DFT results

We ran LAK on r²SCAN geometries on a Zn atom (bonded to 3 O and 1 H; to 4 O without the defect; 1.72 Å from the defect) at an O vacancy holding one H (charge -1; as H on metal; the missing O was bonded to 1 In, 1 Ga and 1 Zn; nearest metals Ga at 1.7 Å, Zn at 1.9 Å, Zn at 2.9 Å, In at 3.2 Å and In at 3.6 Å) in low-density non-crystalline InGaZnO₄ (mass density 5.24 g/cm³) (remark: such values missed their lab check; a learned potential made the glass; it may ionize in a larger cell; metals trap two of the electrons, and in HSE06 such forms are almost never as stable as charge +1) and found that its quadrupole coupling C_Q of ⁶⁷Zn is 26.1 MHz.